First-principles data

DFT-HSE06 run on Mn3Co3Ni2 [Immm], +1% biaxial strain in the (100) plane finished: magnetic moment = 2.22 μB per atom
DFT-PBEsol run on manganese iron gallium oxide (Mn6FeGaO2) [Fm-3m, cubic] finished: magnetic moment = 1.89 μB per atom
DFT-PBEsol run on Co2Ni9As [P4/mmm] finished: magnetic moment = 0.65 μB per atom
DFT-PBEsol run on EuNi intermetallic [Cmcm, orthorhombic] finished: magnetic moment = 3.46 μB per atom
DFT-r2SCAN run on strontium iron iridium germanide (Sr2FeIr4Ge3) [P-4m2, tetragonal] finished: magnetic moment = 0.37 μB per atom
BLYP run on TiTaFeNi intermetallic [F-43m, cubic] finished: magnetic moment = 0.07 μB per atom
DFT (LDA) run on FeCl4 [I-42m] finished: magnetic moment = 0.80 μB per atom
DFT-HSE06 run on Fe2CoPt2Ni intermetallic [P4mm, tetragonal] (remark: doubtful: the cell isn't fully relaxed) finished: magnetic moment = 1.72 μB per atom
DFT-PBEsol run on CoPb2 intermetallic [Fddd, orthorhombic] finished: magnetic moment = 0.10 μB per atom
DFT-r2SCAN run on barium molybdenum tungsten oxide (BaMoWO6) [P-31m, trigonal] (remark: doubtful: a missing or small moment may come from starting with too little spin, or none) finished: magnetic moment = 0.13 μB per atom
DFT-HSE06 run on iron indium silicide (Fe2InSi) [P4/mmm, tetragonal], spins alternating (100) planes finished: magnetic moment = 0.00 μB per atom
DFT-PBEsol run on Fe8Au intermetallic [Immm, orthorhombic], spins ferromagnetic finished: magnetic moment = 2.24 μB per atom
r2SCAN+rVV10 run on Ti2MoTe6 [C2/m] finished: magnetic moment = 0.20 μB per atom
DFT-HSE06 run on FePdS2 [P-6m2], -3% uniaxial strain along [0001], other dimensions held finished: magnetic moment = 0.68 μB per atom
MS-B86bl run on Cs2CrBr6 [Fm-3m], +1% uniaxial strain along [110] finished: magnetic moment = 0.26 μB per atom
DFT-PBEsol run on lutetium iron carbide (LuFeC2) [P4/nmm, tetragonal] finished: magnetic moment = 0.18 μB per atom
DFT-PBEsol run on TiMoCo3Pt3 intermetallic [P-4m2, tetragonal], -2.25% biaxial strain in the (001) plane finished: magnetic moment = 0.33 μB per atom
SCAN run on lanthanum iron aluminum oxide (LaFeAl2O6) [P4/mmm, tetragonal] (remark: not the ground state) finished: magnetic moment = 0.50 μB per atom
DFT-HSE06 run on Sr2CoB2O6 [C2/m, monoclinic], -1.5% biaxial strain in the (001) plane finished: magnetic moment = 0.27 μB per atom
BLYP run on Fe5Ni3 intermetallic [I4/mmm, tetragonal] finished: magnetic moment = 1.90 μB per atom; vs expt.: Fe0.625Ni0.375 (alloy): saturation moment per atom 1.914 μB (2 K, mean moment, mainly fcc)
DFT-PBEsol run on BaGdS2 [R-3m] finished: magnetic moment = 1.72 μB per atom
DFT (LDA) run on Sc2CoAl intermetallic [P4/mmm, tetragonal] finished: magnetic moment = 0.00 μB per atom
DFT-HSE06 run on Mn3Al2Sn intermetallic [Cmmm, orthorhombic] finished: magnetic moment = 1.63 μB per atom
DFT-r2SCAN run on CsRbOsCl4Br2 [I-4m2] finished: magnetic moment = 0.22 μB per atom
DFT-r2SCAN run on CaFe2BiO6 [R3], spins ferromagnetic finished: magnetic moment = 0.90 μB per atom
PBEsol+SOC run on Hf5Os4Co [P4/mmm], -3% biaxial strain in the (001) plane finished: magnetic moment = 0.10 μB per atom
DFT-HSE06 run on CoPt7 intermetallic [Fm-3m, cubic], -1% biaxial strain in the (001) plane (remark: doubtful) finished: magnetic moment = 0.61 μB per atom
AM05 run on lanthanum iron aluminum oxide (La3FeAl2O9) [Cmmm, orthorhombic], +0.8% uniaxial strain along [010] finished: magnetic moment = 0.28 μB per atom
DFT-PBEsol run on zirconium cobalt phosphide (ZrCo2P2) [I4/mmm, tetragonal] finished: magnetic moment = 0.20 μB per atom
DFT-r2SCAN run on Mn8Co10NiPd intermetallic [I4/mmm, tetragonal] finished: magnetic moment = 1.88 μB per atom
BEEF-vdW run on lithium samarium palladium phosphide (LiSmPd2P2) [P-3m1, trigonal], +1.2% uniaxial strain along [1-100] finished: magnetic moment = 0.93 μB per atom
DFT-r2SCAN run on Cr7Pb intermetallic [I4/mmm, tetragonal], on the lattice of Cr7Ga (remark: doubtful) finished: magnetic moment = 0.25 μB per atom